Computed values

With r²SCAN, we obtain for Mg32Pt17 in #115 a computed energy gap of 0.00 eV.
Calculations on Ir2CuB2 in #164 with r²SCAN yield a computed energy gap of 0.00 eV.
Calculations on Ga3AsS3 in #8 with derived from HSE06, and from the study of doping limits (r2SCAN+rVV10, against HSE06's band edges) yield an energy difference between the n-type and p-type doping limits of 0.85 eV.
Calculations on chalcopyrite beryllium silicon nitride in #122 with r²SCAN yield a calculated density of 3.24 g/cm^3, an energy relative to competing phases of -143 meV per atom and a cohesive energy of 5.90 eV atom⁻¹. Experiment gives BeSiN2 (wurtzite, P63mc) a density of 3.24 g/cm³ (X-ray density).
With r²SCAN, we obtain for Ti4Ni2Pt3 in Cmmm a calculated density of 11.45 g/cm^3, an energy relative to competing phases of 43 meV per atom, a cohesive energy of 5.79 eV atom⁻¹ and an electronic DOS g(E_F) of 0.61 per eV per atom.
With r²SCAN, we obtain for Y2NiSi3 in #191 a bulk modulus B of 111 GPa.
Calculations on Ti2SnB2 in P-6m2 with r²SCAN yield a bulk modulus B of 166 GPa.
With r²SCAN, we obtain for the (0001) face of CdZr4N3 in #194 a γ_surf of 1.49 J/m2.
Calculations on CdNi2O4 in #141 with HSE06 yield a ΔE_f of -1.08 eV atom⁻¹.
Calculations on LiMgZnAlS4 in #82 with r²SCAN yield a splitting between the lowest and next conduction bands at the conduction band minimum of 0.01 eV, a smallest separation ΔE_min to the next band for near-edge hole states of 0.01 eV, a minimum eigenvalue of the hole effective-mass tensor of 1.22 m₀, a hole effective mass in the heaviest direction of 1.49 m₀, an energy separation between the VBM and the opposite-spin valence band edge of 0.00 eV and a splitting between the top two valence bands at the VBM of 0.07 eV.
With a calculation of effective masses (r2SCAN on HSE06's structure, without spin-orbit coupling), we obtain for Zn3B4O9 in #35 an electron density-of-states effective mass of 0.45 m₀, a hole density-of-states effective mass of 7.87 m₀, an average hole effective mass of 6.01 m₀, a minimum CB to CB+1 separation ΔE_min around the CBM of 1.62 eV, a lightest principal electron mass of 0.43 m₀ and a heaviest principal electron mass of 0.48 m₀.
Calculations on TaIrSn in P42/mmc with r²SCAN yield a cell volume per atom of 19.9 A^3/atom.
With r2SCAN+U, we obtain for bismuth nickelate in #146 a calculated density of 8.51 g/cm^3 and an energy relative to competing phases of 37 meV per atom.
With r2SCAN+U+rVV10, we obtain for CaCu4O5 in #59 a calculated density of 5.78 g/cm^3 and an energy relative to competing phases of 69 meV per atom.
Calculations on ScZrCo2Si2 in #11 with r²SCAN yield a calculated density of 5.83 g/cm^3, an energy relative to competing phases of -4 meV per atom, a cohesive energy of 5.56 eV atom⁻¹ and an electronic DOS g(E_F) of 0.23 per eV per atom.
With r²SCAN, we obtain for KTi4GeO2Te2 in #99 a ΔE_f of -1.50 eV atom⁻¹.
With GW (G0W0 from r2SCAN), we obtain for GeOsSe in Pmn21 (start: r²SCAN) a computed energy gap of 1.01 eV.
With r²SCAN, we obtain for the He_i defect in RbLaZr7O16 in #146 (remark: in a cell of 25 atoms) a He binding energy (one added atom) of -0.86 eV and a change in cell volume induced by one extra helium atom of 2.2 Å3.
Calculations on Cs6Cu3MnTa2Se4S8 in #70 with r²SCAN yield a calculated density of 4.30 g/cm^3, an energy relative to competing phases of 17 meV per atom and a cohesive energy of 4.04 eV atom⁻¹.
With r²SCAN, we obtain for CoCu6Ga8 in #221 a bulk modulus B of 119 GPa.
Calculations on Rb5Hf24Cl29 in #12 with r2SCAN+rVV10 yield a cell volume per atom of 24.6 A^3/atom.
Calculations on CaZnN in P4/nmm with r²SCAN yield a ΔE_f of -0.60 eV atom⁻¹.
With a search for surface states (r2SCAN), we obtain for Mg23ZnSb4As4N8 in #25 a computed energy depth to which empty surface states extend into the bandgap of 0.00 eV, a computed in-gap extent of occupied surface states above the bulk VBM of 0.00 eV and a computed portion of the bandgap spanned by surface states of 0.00 eV.
With RPBE, we obtain for the (11-20) face of Sr2LaIn5As6 in #156 a ΔE_O (RPBE) of -0.19 eV, a RPBE adsorption energy of OH of -1.00 eV and an E_ads(O) − E_ads(OH) (RPBE) of 0.81 eV.
Calculations on thallium indium diselenide in #194 with HSE06 yield a computed energy gap of 0.33 eV. Experiment gives TlInSe2 (I4/mcm) a band gap of 1.21 eV (single crystal, indirect).
With HSE06, we obtain for Ni2InSb in #51 a computed energy gap of 0.00 eV.
With r²SCAN, we obtain for a neutral Co vacancy in Sc3Co4Al8 in Fm-3m a change in net magnetic moment per vacancy of -1.87 μB.
Calculations on Cd21Se22S in #2 with HSE06 yield a cell volume per atom of 23.6 A^3/atom.
With r²SCAN, we obtain for Hf4TaC5 in R-3m a modulus of rigidity (G) of 209 GPa and a Young's modulus (Y) of 497 GPa.
Calculations on Mg3Be8Al6Si2N16 in #164 with HSE06 yield a smallest HSE06 direct gap between the first and second conduction bands near the band edge (up to 5 eV) of 0.14 eV.
Calculations on W42Tc6Si11 in #6 with r²SCAN yield a computed energy gap of 0.00 eV.
With r2SCAN+U+rVV10, we obtain for Co2ReO4(OH)3 in #147 a cell volume per atom of 12.2 A^3/atom.